First-principles data

At the PBE level, VTa₃O₁₀ (#6) shows an a of 3.929 Å, a b-axis lattice constant of 3.817 Å, a cell parameter along the c axis of 12.82 Å, a ρ of 6.509 g/cc, a ⟨dNN⟩ of 1.857 Å and a lattice angle β of the conventional cell of 90.08 deg.